We ran HISS on Cr4AgZnSe8 (space group I-4m2, No. 119) and found that its largest spin moment on one atom is 3.188 μB. When a (11-20)-oriented rhombohedral praseodymium orthoaluminate surface (thickness t = 5.3 Å) is calculated with r²SCAN, the largest spin moment on one atom is 1.846 μB.